DFT (LDA) run on RP Ba3Ti2O7, stress-free, space group Fmm2, the ideal Ruddlesden-Popper cell's axes a ≤ b (remark: the same calculation in PBEsol on the r2SCAN+rVV10 structure missed its lab check) finished: ε_∞,aa = 5.75, optical dielectric constant along the b axis = 5.75, high-frequency dielectric constant along c = 5.50
ωB97M(2)//PBE0-D3(BJ) run on gas-phase reaction Fe(Me-amd)2 → Fe(Me-amd) + Me-amd, Me-amd: N,N'-dimethylacetamidinato (remark: not checked against measurements; a ground state's spin is unsure) finished: bond dissociation enthalpy at 298 K = 405.9 kJ/mol
B2GP-PLYP-D3(BJ)//ωB97X-D3(BJ) run on ReO3⁻ + H dissociation channel of electron attachment to an isolated ReO3H molecule (remark: not checked against measurements) finished: thermodynamic threshold (T = 0 K) = 0.10 eV
rev-vdW-DF2 run on H-passivated Si(100)-2×1 surface with H–Si–Si–H dimers, ordered monolayer of the alkyne C6H10 (Si-H* + R-C≡CH → Si-CH=CHR*, R = butyl), 3.38 molecules per nm², 2 per cell (remark: this kind of calculation missed its lab check; such tilts were far too large) finished: average tail tilt angle from the surface normal = 67 deg
PBEsol ΔSCF on r²SCAN+rVV10 geometries run on (101) face of alpha-cristobalite SiO2 carrying 4.9 hydroxyls per square nanometre as single silanols, surface O atom (bonded to H and Si, and to Hf of the adsorbate; level with the adsorbate-free surface's top heavy atom) beside the adsorbed product of the step O-HfCl(OH)2* + H2O → O-Hf(OH)3* + HCl (earlier: HfCl4 binds at O-H and loses Cl as HCl, then H2O replaces the grafted group's Cl with OH, releasing HCl (twice)), coverage 0.61 per nm² (remark: its lab check passed, but had no case like this; the product may have lower forms) finished: O 1s XPS binding energy referred to the vacuum level of the surface before adsorption and calibrated to a single measured peak = 539.60 eV, XPS chemical shift of O 1s from the substrate component = 1.66 eV
r²SCAN ΔSCF on r²SCAN+rVV10 geometries run on bare bixbyite Y2O3(111), surface Y atom (bonded to 5 O, and to O of the adsorbate; 1.0 Å below the adsorbate-free surface's top heavy atom) beside reacted MoO2Cl2 (split into ClMoO2 (on O and Y) and Cl (on Y)), coverage 0.52 per nm² (remark: its lab check passed, but had no case like this; other products may be lower; less sure for a transition metal in a compound) finished: XPS chemical shift of Y 3d5/2 from the substrate component = 0.46 eV, initial-state contribution to the substrate-referenced yttrium 3d5/2 binding-energy shift = 0.40 eV, core-hole screening contribution to the Y 3d5/2 BE shift relative to the substrate signal = 0.06 eV
transition-state theory on r²SCAN+rVV10 run on clean molybdenum (110) surface, reaction MoO2Br2 → MoO2Br2* (between the inhibitors) at a full inhibitor layer of bis(dimethylamino)dimethylsilane (bound by SiMe2(NMe2)2 → SiC6H17N2* + ½ H2; 2.0 per nm²), 1.54 nm² cell, gas at 10 Pa (remark: not checked against measurements; from a constrained structure, not a true saddle; the adsorbed precursor is ionized, so this holds only at about one per cell; the inhibitors move aside, over an unknown barrier; the top may be a constrained point on the way into the layer; with estimated vibrations) finished: base-10 logarithm of the per-site net rate in s⁻¹ at 250 °C, assuming no competing reactions = 4.1, base-10 logarithm of the per-site net rate in s⁻¹ at 400 °C, assuming no competing reactions = 4.1, base-10 logarithm of the per-site net rate in s⁻¹ at 550 °C, assuming no competing reactions = 4.0
r²SCAN+rVV10 run on self-standing TiO2(100) film of 6 cationic layers derived from the bulk brookite structure, indexed on a 9.2 × 5.4 × 5.1 Å cell, with 1 HCl taken up on each face per 28 Å² cell (remark: not checked against measurements) finished: average bond length d_avg between surface OH and its 2 coordinating cations = 1.95 Å, average q_Bader of surface OH bound to 2 cations = -0.59 e
r²SCAN on r²SCAN+rVV10 geometries run on clean (0001)-oriented α-Al2O3 surface, surface O atom (bonded to 3 Al, and to Mg of the adsorbate; 0.1 Å below the adsorbate-free surface's top heavy atom; one of 3 alike) beside intact adsorbed MgCp2, coverage 0.73 per nm² (remark: partly dissociated, with a bond stretched by over 18%) finished: initial-state Bader charge of O (no core hole) = -1.68 e, final-state Bader charge of O, including the core-hole charge = -0.96 e, highest minus lowest initial-state O 1s core-level shift (CLS) among like atoms = 0.06 eV
DFT-r2SCAN run on A-type La2O3, Ru-on-La substitution (remark: the spin is unsure) finished: Ru site-projected magnetic moment inside the PAW augmentation sphere, defect charge -2 = 0.92 Bohr magnetons
ωB97X-D3(BJ) (ωB97X-V for some structures) run on O-atom transfer Ru(C6H6)(g) + N2O(g) → RuO(C6H6)(g) + N2(g) finished: ΔS_rxn at 298 K and 1 bar = 4.0 J/(mol K), ZPE contribution to the enthalpy of reaction = -2.0 kJ/mol
DFT-r2SCAN run on a-InGaZnO (In:Ga:Zn = 5:1:3), Ga atom (bonded to 4 O; 2.92 Å from the defect) at an O vacancy holding two H (charge +2; as one H on metal and a hydroxyl; the missing O was bonded to 3 In and 1 Ga; nearest metals Ga at 1.8 Å, In at 2.3 Å, In at 2.3 Å, In at 2.3 Å and In at 3.5 Å) (remark: not checked against measurements; a learned potential made the glass; without the cell's charged background, about 0.2 eV higher per unit of positive charge; with the core hole its sign may differ) finished: Ga 1s binding energy shift in the initial-state approximation, relative to the Ga mean in the pristine film = 0.03 eV, Ga 1s binding energy shift without final-state effects, relative to the same atom in the absence of the defect = 0.04 eV
DFT-r2SCAN run on cubic Nb (Im-3m), in shear on (123) along [11-1], other stresses relaxed finished: ΔV/V_0 at shear strain γ = 1.4% = 0.0 %
PBE0-D3(BJ)//ωB97X-D3(BJ) run on product complex of the gas-phase abstraction MoH2Cp2 + H → MoHCp2 + H2, doublet (remark: not checked against measurements) finished: 298 K enthalpy referenced to the isolated reactants = -145.5 kJ/mol
optB88-vdW//rev-vdW-DF2 run on Al(C2H5)2Cl adsorbed on Al/Rh-terminated RhAl(110) (remark: the same calculation in rev-vdW-DF2 missed its lab check on binding energies) finished: free energy of adsorption with harmonic vibrational contributions at 200 °C and 10 Pa = -0.31 eV, free energy of adsorption with harmonic vibrational contributions at 300 °C and 10 Pa = -0.02 eV, free energy of adsorption with harmonic vibrational contributions at 400 °C and 10 Pa = 0.27 eV
optB88-vdW//r²SCAN+rVV10 run on clean tungsten (110) surface, reaction Ru(EtCp)2 → C14H17Ru* + H* (by C-H scission; Ru(EtCp)2 = bis(ethylcyclopentadienyl)ruthenium) at a full inhibitor layer of butylphosphonic acid (bound by BuPO3H2 → PC4H10O3* + ½ H2; 5.4 per nm²), less one molecule per cell,, 1.48 nm² cell (remark: not checked against measurements; an unconfirmed saddle; the reference layer relaxed to a lower form) finished: energy of the transition state with respect to the separated reactants = 1.40 eV, barrier height measured from the adsorbed state = 2.16 eV, TS energy on the inhibited surface relative to that on the uninhibited surface, each at its best site = 4.52 eV